| formula | symmetry | method | mass density [g cm⁻³] | cohesive energy (E$_{coh}$) [eV/atom] | total density of states (TDOS) at E$_{F}$ [per eV per atom] |
|---|---|---|---|---|---|
| ReTiBa$_{2}$O$_{6}$ | #225 | DFT (r2SCAN) | 7.75 | 6.21 | 0.089 |